* BiScS₂ (bismuth scandium sulfide) (P3m1, no. 156): r²SCAN+rVV10 absolute value of the nuclear quadrupole coupling constant of scandium 2.56 MHz, position of the highest-frequency peak in the scandium NQR spectrum 0.549 MHz
* CuTi₂O₁₀P₂ (P2₁/c, no. 14): r²SCAN absolute value of the nuclear quadrupole coupling constant of titanium 19.6 MHz, position of the highest-frequency peak in the titanium NQR spectrum 3.93 MHz, V_zz(P) 1.83 ×10²¹ V/m², asymmetry parameter of the electric field gradient at P 0.53
* Y-Rh-Ir-Ga compound YRhIrGa₂ (I4̄m2, no. 119): r²SCAN absolute value of the nuclear quadrupole coupling constant of gallium 11.2 MHz, position of the highest-frequency peak in the gallium NQR spectrum 5.86 MHz
* Hf-V-Co compound HfVCo (Imma, no. 74): r²SCAN absolute value of the nuclear quadrupole coupling constant of vanadium 1.20 MHz, position of the highest-frequency peak in the vanadium NQR spectrum 0.245 MHz, V_zz(Co) -1.88 ×10²¹ V/m², asymmetry parameter of the electric field gradient at Co 0.74, absolute value of the nuclear quadrupole coupling constant of cobalt 19.1 MHz, position of the highest-frequency peak in the cobalt NQR spectrum 3.85 MHz
* Ba2Pd4Ge3Bi (P-4m2): r²SCAN absolute value of the nuclear quadrupole coupling constant of bismuth 535 MHz, position of the highest-frequency peak in the bismuth NQR spectrum 89.2 MHz
* Ti-Ni-Ga compound TiNi₅Ga₂ (I4/mmm, no. 139): r²SCAN absolute value of the nuclear quadrupole coupling constant of gallium 16.5 MHz, position of the highest-frequency peak in the gallium NQR spectrum 8.24 MHz
* potassium hypophosphite (C2/c, no. 15): r²SCAN absolute value of the nuclear quadrupole coupling constant of oxygen 4.49 MHz, position of the highest-frequency peak in the oxygen NQR spectrum 1.34 MHz
* Ti-Au-Al compound TiAu₆Al₂ (Fmmm, no. 69): r²SCAN absolute value of the nuclear quadrupole coupling constant of aluminum 2.15 MHz, position of the highest-frequency peak in the aluminum NQR spectrum 0.600 MHz